formula & symmetry & system & method & remark & result \\
\hline
the aqueous cleavage of the Ge-Si bond of GeH2F-SiH3 (a cluster model of SiGe) by HF2⁻ & - & 3 further explicit waters, etchant at 1 mol/L, associative path & r2SCAN-D4/SMD//B3LYP-D4 & this method missed its lab check & Gibbs energy change ΔG for forming the prereaction complex from the separated reactants at 25 °C 12.7 kJ/mol; Gibbs free energy at 25 °C of adduct intermediate Int1 referenced to the infinitely separated reactants 14.3 kJ/mol; relative Gibbs energy ΔG of INT2 (bond cleaved, incoming group bound to the central atom, 25 °C, separated reactants as zero) 145.2 kJ/mol; relative Gibbs energy of the post-reaction complex (25 °C, separated reactants as zero) -14.2 kJ/mol \\
amorphous In-Ga-Zn-O (In:Ga:Zn = 1:2:1) & - & O atom (neighbours Zn at 1.92 Å (which has 4 O), Ga at 1.99 Å (5 O), Ga at 2.09 Å (6 O), In at 2.18 Å (6 O)), defect-free, melt-quenched sample 8, broadened by 1 eV, energy scale aligned to the experimental peak of ZnO & r2SCAN with a full core hole & not checked against measurements; a learned potential made the glass & O K-edge absorption intensity at the top of peak 1 of 2 (as a cross section) 1.12 Mb; cross section at the 2nd of 2 maxima in the O K-edge NEXAFS 0.80 Mb \\
amorphous In2O3 & - & O atom (of a hydroxyl; neighbours In at 2.16 Å (which has 6 O), In at 2.19 Å (5 O), In at 2.63 Å (6 O); H at 0.978 Å; 0.98 Å from the defect) at two interstitial H from a split H2 (charge 0; as one H on metal and a hydroxyl; the metals nearest to either H are In at 1.9 Å, In at 2.1 Å, In at 2.6 Å, In at 2.6 Å and In at 3.1 Å) & r2SCAN ΔSCF & a learned potential made the glass; includes a lasting rearrangement of the glass & O 1s core-level shift (CLS) from the mean O binding energy in the pristine film 1.35 eV \\
amorphous In-Ga-Zn-O (In:Ga:Zn = 1:1:2) & - & Ga atom (neighbours O at 1.89, 1.94, 1.99 and 2.00 Å; H at 1.66 Å; nearest metal Zn at 3.14 Å; 1.66 Å from the defect) at an O vacancy with one H 2.2 Å away (charge -1; as H on metal; the missing O was bonded to 2 Ga and 1 Zn; the metals nearest to the vacant site are Ga at 1.6 Å, Zn at 1.7 Å, Ga at 2.7 Å, Zn at 3.1 Å and Zn at 3.2 Å) & HSE06 ΔSCF on r2SCAN geometries & not checked against measurements; a learned potential made the glass; metals trap two of the electrons, and in HSE06 such forms are almost never as stable as charge +1; includes a lasting rearrangement of the glass; without the cell's charged background, about 0.2 eV higher per unit of positive charge & Ga 2p core-level shift (CLS) from the mean Ga binding energy in the pristine film -0.16 eV \\
Ag & Fm3̄m & substitutional In on the Ag site at the 1/2⟨110⟩ edge dislocation, slip vector 1/2⟨110⟩ on (111), line sense along ⟨112⟩, one defect per 9.9 Å of dislocation length & DFT (PBEsol) & - & nearest-neighbor distance of In in the bulk 2.89 angstrom; net charge on the indium atom from Löwdin population analysis, in the bulk -1.28 e \\
zinc-blende ZnS(110), with one H2S for each top Zn, a third of them split into SH and H & - & reaction S-H* + SiMe3(NMe2) → S-SiMe3* + HNMe2 (first ligand exchange), 1.22 nm² cell & RPBE//r2SCAN+rVV10 & not checked against measurements; a more strongly bound state lies off this path; the reference surface relaxed to a lower form & adsorption energy of the reactant before it reacts (negative values mean binding) 0.33 eV \\
amorphous In-Zn-O with In:Zn = 2:1 & - & O atom (neighbours In at 2.14 Å (which has 5 O), In at 2.17 Å (6 O), In at 2.19 Å (5 O), In at 2.25 Å (5 O); 2.91 Å from the defect) at an O vacancy (charge +2; the missing O was bonded to 2 In and 2 Zn; nearest metals Zn at 2.0 Å, In at 2.2 Å, Zn at 2.3 Å, In at 2.4 Å and In at 3.6 Å) & HSE06 ΔSCF on r2SCAN geometries & not checked against measurements; a learned potential made the glass; includes a lasting rearrangement of the glass; without the cell's charged background, about 0.2 eV higher per unit of positive charge & O 1s core-level shift (CLS) from the mean O binding energy in the pristine film 0.73 eV \\
cubic GaAs & - & complex formed by Si incorporated on the Ga sublattice and Zn incorporated on the Ga sublattice (SiGa–ZnGa), charge 0, Cs symmetry, local vibrational mode: the 3rd highest of 3 & RPBE at r2SCAN's lattice & - & harmonic wavenumber for a supercell of 64 lattice sites with single-k-point sampling 377 cm⁻¹ \\
α-GaN & - & complex formed by Ca incorporated on the Ga sublattice and a Li interstitial (Ca_Ga–Liᵢ), charge +1, spin 1/2, about Cs symmetry, nucleus: Ga with 4 N at 1.91 to 2.00 Å, 2.0 Å from the atom with the most spin & PBEsol on HSE06 geometries & - & ⁶⁹Ga quadrupole coupling constant 21.9 MHz; Voronoi spin population of the atom -0.001 electrons \\
gaseous La(OH)(OEt)2⁻ & - & doublet, anion of: diethoxo(hydroxo)lanthanum & ωB97X-D3(BJ) & - & zero-point energy E_ZP 4.071 eV \\
amorphous InGaZnO4 with 6.9 OH per nm² & - & band of the antisymmetric C-H stretch of CH3 bonded to C (4 modes per cell) at the reacting site before the step O-H* + O-SiH2(NEt2)* → (O)2SiH2* + HNEt2 (earlier: SiH2(NEt2)2 binds at O-H and loses NEt2 as HNEt2), 1.2 nm² cell & DFT (PBEsol) & one small patch, and a learned potential made the glass & mean bond length ⟨r⟩ of the stretching bonds 1.103 angstrom \\
single Re atom on freestanding 1T-PtS₂ monolayer with one S vacancy in the top S layer & - & adsorbed from above, 47-atom sheet supercell & r2SCAN+rVV10 & - & ε_HOMO relative to E_vac on the atom's side -6.44 eV; ε_LUMO relative to E_vac on the atom's side -4.39 eV \\
SiH₃Cl* → SiH₂Cl* + H* over Ni-terminated δ-Ni₂Si(100) (axes b < a < c) in the presence of 5.7 Cl per nm² & - & supercell area of 1.05 nm² & rev-vdW-DF2 & not checked against measurements; the layer rearranges into a higher form than its reference, and a lower one may exist & reaction energy E_rxn, non-interacting separate adsorbates -0.23 eV \\
amorphous In-Ga-O with In:Ga = 1:5 & - & Ga atom (with a share of the trapped electrons; neighbours O at 1.95, 2.04 and 2.15 Å; nearest metal Ga at 2.50 Å; 1.75 Å from the defect) at an O vacancy holding one H (charge -1; as H on metal; the missing O was bonded to 3 Ga; nearest metals Ga at 1.8 Å, Ga at 1.8 Å, Ga at 2.0 Å, Ga at 3.3 Å and Ga at 3.6 Å) & r2SCAN meta-GGA & not checked against measurements; a learned potential made the glass; metals trap two of the electrons, and in HSE06 such forms are almost never as stable as charge +1; without the cell's charged background, about 0.2 eV higher per unit of positive charge; with the core hole its sign may differ & Ga 1s BE shift (initial state only) vs. mean Ga BE of the defect-free film -0.02 eV; change in the atom's initial-state Ga 1s binding energy on introducing the defect -0.71 eV \\
a Si dangling bond (backed by two Si and one O) near the interface of SiO2 on Si(001) (model 3) & - & 0.7 Å into the Si from interface 2, total charge -1, reaction: Si-H → H in one of that atom's back bonds & r2SCAN meta-GGA & one path at one site in one model; a carrier stays in the bands, so the reacting atoms have another charge; the same calculation in HSE06 missed its lab check & forward reaction barrier 1.87 eV; energy of the transition state relative to the final state 0.05 eV; energy of reaction (final minus initial state) 1.81 eV \\
cyclo[CCH₂CHCHCCHCHCH]* → cyclo[CCHCHCHCCHCHCH]* + H* on Rh(100) & - & - & r2SCAN+rVV10//rev-vdW-DF2 & the same calculation in rev-vdW-DF2 missed its lab check & forward activation barrier from the adsorbed reactant 0.50 eV \\
vacuum-separated Hf₀.₅Zr₀.₅O₂ (1̄11) slab containing 6 cation layers and constructed from the monoclinic structure (space group P21/c) & - & Hf and Zr in alternate planes, bare, doped with 1 Ta for Hf and 1 N for O per 44 Å² cell, dopants in the outermost cation layer & one-shot HSE06 on r2SCAN+rVV10 orbitals and geometries & the same calculation in r2SCAN+rVV10 missed its lab check & ΔE_seg from the slab center, negative if favorable -0.447 eV per Ta \\
RhCl₃ + H₂S → RhH(SH)Cl₃ (gas phase, oxidative addition) & - & - & transition-state theory with Eckart tunneling on ωB97M-V//ωB97X-D3(BJ) & this method missed its lab check on rates; a ground state's spin is unsure; needs a change of spin, so may be far slower; another path, which needs no crossing of spins, may set the rate; may be far slower at low pressure & decadic logarithm of the infinite-pressure rate coefficient in cm³ s⁻¹ molecule⁻¹ for the triplet route at 100 °C -18.0; decadic logarithm of the infinite-pressure rate coefficient in cm³ s⁻¹ molecule⁻¹ for the triplet route at 200 °C -16.9; decadic logarithm of the infinite-pressure rate coefficient in cm³ s⁻¹ molecule⁻¹ for the triplet route at 300 °C -16.2; decadic logarithm of the infinite-pressure rate coefficient in cm³ s⁻¹ molecule⁻¹ for the triplet route at 400 °C -15.6 \\
amorphous In-Ga-Zn oxide (In:Ga:Zn = 1:3:6) & - & Zn atom (bonded to 4 O at 1.96 to 2.09 Å), defect-free, quenched sample 6 & HSE06 on r2SCAN geometries & such values missed their lab check; a learned potential made the glass & ⁶⁷Zn C_Q 47.3 MHz \\
HfSiO4 & I41/amd & N on O's site next to Si on Hf's site, charge 0, spin 1/2, about Cs symmetry, nucleus: Hf with 7 O at 2.11 to 2.25 Å and 1 N at 2.41 Å, 2.41 Å from the atom with the most spin & HSE06 hybrid DFT & - & Voronoi spin population of the atom -0.010 electrons; l = 1 component of the spin population in the atom's PAW sphere -0.001 electrons; d-orbital spin population in the atom's PAW sphere -0.010 electrons \\
a-Ga₂O₃ & - & Ga atom (bonded to 4 O; 3.93 Å from the defect) at interstitial H (charge -1; as a hydroxyl; nearest metals Ga at 2.5 Å, Ga at 2.6 Å, Ga at 2.9 Å, Ga at 3.2 Å and Ga at 3.2 Å) & LAK on r2SCAN geometries & such values missed their lab check; a learned potential made the glass; it may ionize in a larger cell; metals trap two of the electrons & C_Q(⁷¹Ga) -17.9 MHz \\
Zr & P6₃/mmc & vacancy-mediated Pd diffusion, substitutional on the Zr site, paired with V_Zr & RPBE on r2SCAN geometries & the same calculation in r2SCAN missed its lab check on differences between solutes & intrinsic diffusion activation energy (equilibrium vacancies) 2.67 eV; diffusion activation energy at constant vacancy concentration 0.61 eV \\
the gas-phase dissociative ionization e⁻ + CrO2(OH)(OiPr) → CrO(OH)(OiPr) + O⁺ + 2 e⁻ & - & - & PBE0-D3(BJ)//ωB97X-D3(BJ) & not checked against measurements; the double hybrid and the other functionals disagree & thermodynamic threshold (T = 0 K) 17.93 eV \\
reaction TiCpCl3* + SiCl3* → TiCpCl2* + SiCl4* on Si/Ti-terminated Ti5Si3(0001) & - & - & RPBE//rev-vdW-DF2 & the program warned about an electronic state; close to its periodic image, so may depend on the cell's size; only an estimate, as no saddle converged & barrier height from the separately adsorbed reactants 2.31 eV \\
Mo(110) with no preadsorbed species & - & band of the symmetric Mo-O stretch of O bonded to C and two Mo (2 modes per cell) at the reacting site after the step Ru(dmbd)(CO)3 → Ru(dmbd)(CO)2* + CO* (dmbd = 2,3-dimethylbutadiene), 1.1 nm² surface cell & DFT (PBEsol) & not checked against measurements; the product may have lower forms & integrated IR absorption intensity per cell, polarised along the surface normal 0.2 km/mol \\
an O vacancy in amorphous In-Sn oxide (In:Sn = 9:1) & - & mean over sites & DD-PBE0 & a learned potential made the glass; not checked against measurements; some of its traps are shallow in r2SCAN, and may ionise in a larger cell; leaves out sites that trap nothing; at some sites another trap is over 1 eV lower & transition level (+2/0) below E_c -0.71 eV; thermodynamic transition level ε(+2/0) measured downwards from the CBM, after any downhill hop in each charge state -0.85 eV; +2/0 thermodynamic charge-state transition level below the conduction band minimum, one site for both charges -0.33 eV \\
amorphous In-Zn-O with In:Zn = 1:3 & - & O atom (neighbours Zn at 1.93 Å (which has 4 O), Zn at 2.01 Å (5 O), In at 2.11 Å (6 O), Zn at 2.23 Å (4 O); 3.99 Å from the defect) at interstitial H (charge -1; as H on metal; nearest metals Zn at 1.5 Å, Zn at 1.8 Å, Zn at 2.1 Å, Zn at 2.7 Å and Zn at 3.1 Å) & r2SCAN ΔSCF & not checked against measurements; a learned potential made the glass; usually not the lowest form at this charge; without the cell's charged background, about 0.2 eV higher per unit of positive charge & O 1s core-level shift (CLS) from the mean O binding energy in the pristine film -0.24 eV \\
Al1 Sc1 & Pm3̄m & Pd incorporated on the Al sublattice (PdAl) & PBEsol on r2SCAN geometries & not checked against measurements & solution energy of Pd relative to bulk Pd and bulk Al -0.58 eV \\
amorphous In-Ga-O with In:Ga = 2:1 & - & Ga atom (bonded to 5 O; 3.93 Å from the defect) at an O vacancy (charge 0; the missing O was bonded to 4 In; nearest metals In at 1.8 Å, In at 2.1 Å, In at 2.3 Å, In at 2.7 Å and Ga at 3.7 Å) & HSE06 on r2SCAN geometries & such values missed their lab check; a learned potential made the glass; the sign means little, as η is near 1 & C_Q(⁷¹Ga) 12.5 MHz \\
gas-phase abstraction Rh(EtCp)(chd) + CH3 → Rh(cyclo[C(CH2CH2)CHCHCHCH])(chd) + CH4 & - & chd: 1,3-cyclohexadiene & ωB97X-D3(BJ) & - & S(TS) − S(separated reactants) at 298 K and 1 bar on the doublet spin surface -143.8 J/(mol K); ΔZPVE from the separated reactants to the doublet TS -3.0 kJ/mol \\
gas-phase dissociation RhCp(vtms) → RhCp + SiMe3(vinyl) & - & vtms: vinyltrimethylsilane & PBE0-D3(BJ)//ωB97X-D3(BJ) & not checked against measurements & bond cleavage energy at 0 K 2.30 eV \\
4H-SiC & P6₃mc & complex formed by Cl incorporated on the C sublattice and Ti incorporated on the Si sublattice (ClC–TiSi), 4H polytype, charge +1, spin 1, on the quasi-cubic site of C and the quasi-cubic site of Si, about Cs symmetry, nucleus: Ti with 4 C at 1.96 to 2.38 Å, 1 Cl at 2.41 Å and 1 Si at 2.63 Å, part of the defect and with the most spin & r2SCAN on HSE06 geometries & transition-metal guests' couplings missed their lab check; the ground state is unsure; the orbital term is left out, and may be large; in a test radical the isotropic part was over 25% off the all-electron value & A_dip(⁴⁷Ti) (A∥ = A_iso + 2A_dip) 5.20 MHz \\